Calculated properties

inyoite (CaB3O3(OH)5·4H2O)
functional: r2SCAN0
lattice parameter along the a axis: 8.315 Å
b: 12.025 Å
lattice parameter c: 10.536 Å
unit cell parameter beta: 114.04 °